DFT results

[HSE06] threefold-coordinated O adjacent to Sn and La in polar HfO2 at Δμ(O) = −2 eV (remark: Fermi level 2 eV below the conduction edge): formation energy = 0.454 eV